Calculated properties

Task: estimate the PW6B95-D3(BJ)//ωB97X-D3(BJ) result for the gas-phase proton-transfer reaction SiH2I2 + PH3 → PH2SiHI2 + H2 (remark: the same calculation in ωB97M-V missed its lab check on activation energies).
Answer: enthalpy of activation at 298 K (singlet pathway, from separated reactants) 210.4 kJ/mol

Q: What does PW6B95-D3(BJ)//ωB97X-D3(BJ) give for the gas-phase protolysis AlF2I + HI → AlFI2 + HF (remark: the same calculation in ωB97M-V missed its lab check on activation energies; the saddle lies below the separated products)?
A: The enthalpy of activation at 298 K (singlet pathway, from separated reactants) is -3.8 kJ/mol.

Task: estimate the PBE0-D3(BJ)//ωB97X-D3(BJ) result for the gas-phase proton-transfer reaction Al(C2H5)3 + PH3 → Al(C2H5)2(PH2) + C2H6 (remark: the same calculation in ωB97M-V missed its lab check on activation energies).
Answer: enthalpy of activation at 298 K (singlet pathway, from separated reactants) 49.7 kJ/mol

Task: estimate the CCSD(T)//ωB97X-D3(BJ) result for the gas-phase protolysis SiHCl(OH)2 + H2O → SiH(OH)3 + HCl (remark: the same calculation in ωB97M-V missed its lab check on activation energies).
Answer: enthalpy of activation at 298 K (singlet pathway, from separated reactants) 61.7 kJ/mol

Q: What does PBE0-D3(BJ)//ωB97X-D3(BJ) give for the gas-phase reaction Mo(MeCp)(CO)(NO) + Si(OH)(OSiH3)3 → MoH(OSi(OSiH3)3)(MeCp)(CO)(NO) (second reactant: a molecular model of a lone silanol; surface modeled: silica) (remark: not checked against measurements)?
A: The enthalpy of activation at 298 K (singlet pathway, from separated reactants) is -44.4 kJ/mol.

Q: What does CCSD(T)//ωB97X-D3(BJ) give for the gas-phase proton-transfer reaction SnClI + HI → SnI2 + HCl (remark: the same calculation in ωB97M-V missed its lab check on activation energies; its basis overbinds saddles with such heavy atoms, so the barrier is probably too low)?
A: The enthalpy of activation at 298 K (singlet pathway, from separated reactants) is -12.1 kJ/mol.

Q: What does ωB97M-V//ωB97X-D3(BJ) give for the gas-phase protolysis Pt(CH3)2(cod) + H2O2 → Pt(CH3)(OOH)(cod) + CH4 (cod: 1,5-cyclooctadiene) (remark: this method missed its lab check on activation energies)?
A: The enthalpy of activation at 298 K (singlet pathway, from separated reactants) is 106.6 kJ/mol.

Q: What does PW6B95-D3(BJ)//ωB97X-D3(BJ) give for the gas-phase ligand exchange SiF(CH3)3 + Al(CH3)3 → Si(CH3)4 + Al(CH3)2F (remark: not checked against measurements)?
A: The enthalpy of activation at 298 K (singlet pathway, from separated reactants) is 62.2 kJ/mol.

Q: What does PW6B95-D3(BJ)//ωB97X-D3(BJ) give for the gas-phase abstraction Ti(N(CH3)2)2Cl2 + O → Ti(CH3NCH2)(N(CH3)2)Cl2 + OH (remark: the same calculation in ωB97M-V missed its lab check on activation energies; the saddle lies below the separated products)?
A: The transition-state enthalpy relative to the separated reactants at 298 K for the triplet pathway is -200.6 kJ/mol.

Q: What does r2SCAN-D4//ωB97X-D3(BJ) (ωB97X-V for some structures) give for the gas-phase protolysis Ni(acac)2 + HI → Ni(acac)I + Hacac (Hacac: acetylacetone (enol), acac: acetylacetonate) (remark: the same calculation in ωB97M-V missed its lab check on activation energies; the saddle lies below the separated products; a ground state's spin is unsure)?
A: The transition-state enthalpy relative to the separated reactants at 298 K for the triplet pathway is -25.1 kJ/mol.

Task: estimate the r2SCAN-D4//ωB97X-D3(BJ) result for the gas-phase ligand exchange Pt(CH3)3Cp + SiH3N(CH3)2 → Pt(N(CH3)2)(CH3)2Cp + SiH3CH3 (remark: not checked against measurements).
Answer: enthalpy of activation at 298 K (singlet pathway, from separated reactants) 164.0 kJ/mol

Q: What does r2SCAN-D4//ωB97X-D3(BJ) give for the gas-phase oxidative addition TaHCp2 + HF → TaH2Cp2F (remark: the same calculation in ωB97M-V missed its lab check on activation energies; strong spin-orbit coupling is left out)?
A: The enthalpy of activation at 298 K (singlet pathway, from separated reactants) is -34.9 kJ/mol.

Task: estimate the PBE0-D3(BJ)//ωB97X-D3(BJ) result for the gas-phase ligand exchange via proton transfer ScCl3 + CH3C(O)OH → Sc(CH3C(O)O)Cl2 + HCl (remark: the same calculation in ωB97M-V missed its lab check on activation energies; the saddle lies below the separated products).
Answer: enthalpy of activation at 298 K (singlet pathway, from separated reactants) -82.3 kJ/mol

Q: What does r2SCAN-D4//ωB97X-D3(BJ) give for the gas-phase ligand exchange Mo(CH2CHCH2)Cp(CO)2 + SiH3N(CH3)2 → Mo(N(CH3)2)Cp(CO)2 + SiH3CH2CHCH2 (remark: not checked against measurements; a lower saddle may exist)?
A: The enthalpy of activation at 298 K (singlet pathway, from separated reactants) is 185.6 kJ/mol.

Q: What does PBE0-D3(BJ)//ωB97X-D3(BJ) give for the gas-phase ligand exchange via proton transfer MoBr4 + HN(CH3)2 → Mo(N(CH3)2)Br3 + HBr (remark: the same calculation in ωB97M-V missed its lab check on activation energies)?
A: The transition-state enthalpy relative to the separated reactants at 298 K for the triplet pathway is 17.1 kJ/mol.

Task: estimate the PW6B95-D3(BJ)//ωB97X-D3(BJ) result for the gas-phase proton-transfer reaction SiCl2(OH)2 + H2O → SiCl(OH)3 + HCl (remark: the same calculation in ωB97M-V missed its lab check on activation energies; part of the path wasn't followed, so the barrier may be higher).
Answer: enthalpy of activation at 298 K (singlet pathway, from separated reactants) 47.0 kJ/mol

Task: estimate the PW6B95-D3(BJ)//ωB97X-D3(BJ) result for the gas-phase abstraction ScCp2Cl + CH3 → ScCp2 + CH3Cl (remark: the same calculation in ωB97M-V missed its lab check on activation energies; the saddle lies below the separated products).
Answer: enthalpy of the doublet transition state relative to the separated reactants at 298 K 89.1 kJ/mol

Task: estimate the r2SCAN-D4//ωB97X-D3(BJ) result for the gas-phase proton-transfer reaction MoBr4 + N2H4 → Mo(NH2NH)Br3 + HBr (remark: the same calculation in ωB97M-V missed its lab check on activation energies; the saddle lies below the separated products).
Answer: transition-state enthalpy relative to the separated reactants at 298 K for the triplet pathway -14.4 kJ/mol

Q: What does ωB97M-V//ωB97X-D3(BJ) give for the gas-phase conversion of HfF4 to Hf(SiCl3)F3 via silylation by SiHCl3 with release of HF (remark: not checked against measurements; the saddle lies below the separated products)?
A: The enthalpy of activation at 298 K (singlet pathway, from separated reactants) is 197.1 kJ/mol.

Q: What does ωB97M-V//ωB97X-D3(BJ) give for the gas-phase protolysis TaF5 + PH3 → Ta(PH2)F4 + HF (remark: this method missed its lab check on activation energies; the saddle lies below the separated products)?
A: The enthalpy of activation at 298 K (singlet pathway, from separated reactants) is 116.7 kJ/mol.

Task: estimate the PBE0-D3(BJ)//ωB97X-D3(BJ) result for the gas-phase insertion MoCp2Cl2 + SiF2 → Mo(SiClF2)Cp2Cl (remark: the same calculation in ωB97M-V missed its lab check on activation energies; spin-contaminated).
Answer: enthalpy of activation at 298 K (singlet pathway, from separated reactants) 10.3 kJ/mol

Task: estimate the PBE0-D3(BJ)//ωB97X-D3(BJ) result for the gas-phase proton-transfer reaction ReF6 + CH3OH → Re(CH3O)F5 + HF (remark: the same calculation in ωB97M-V missed its lab check on activation energies; strong spin-orbit coupling is left out).
Answer: enthalpy of the doublet transition state relative to the separated reactants at 298 K 33.0 kJ/mol

Q: What does PW6B95-D3(BJ)//ωB97X-D3(BJ) give for the gas-phase proton-transfer reaction MoO2F2 + H2O2 → MoO2(OOH)F + HF (remark: the same calculation in ωB97M-V missed its lab check on activation energies)?
A: The enthalpy of activation at 298 K (singlet pathway, from separated reactants) is 28.2 kJ/mol.

Q: What does PW6B95-D3(BJ)//ωB97X-D3(BJ) give for the gas-phase protolysis MoCp2Cl2 + N2H4 → Mo(NH2NH)CpCl2 + CpH (remark: the same calculation in ωB97M-V missed its lab check on activation energies; a far lower saddle may exist)?
A: The enthalpy of activation at 298 K (singlet pathway, from separated reactants) is 85.8 kJ/mol.